Formula	Symmetry	Case	Functional	Volume [Å³/atom]
Al3As4Ga	Amm2	-1.5% uniaxial strain along [100]	PBEsol	23
MoN2Ti	Pmm2	-	PBEsol	10